Calculations on CeRhIn5 in P4/mmm (-1.2% biaxial strain in the (001) plane) with DFT-PBE yield a magnetization M of 0.12 Bohr magnetons per atom.
Calculations on ordered K0.5Li0.5CuTe in P-3m1 with PET-OMAD-S (machine-learned potential) yield a lowest zone-center optical phonon frequency (negative if imaginary) of 31.77 1/cm.
With DFT-PBE, we obtain for Ge2CSe6 in C222 (at 4.5 GPa) a lattice parameter a of 6.002 Å, a b lattice parameter of 12.04 Å, a lattice parameter c of 6.868 Å, a density ρ of 4.224 g/cm³, an average distance from each atom to its closest neighbor of 2.155 Å and a shortest C–neighbor distance in the first coordination shell of 1.979 Å.
Calculations on RuTaO4 in Cmmm with DFT-PBE yield a near-Fermi-level density of states (DOS, window half-width ≈ 0.2 eV) of 0.547 states/eV per atom, a spin polarization P close to the Fermi level of -49.65 % and a largest local magnetic moment (spin contribution) of 0.773 μB.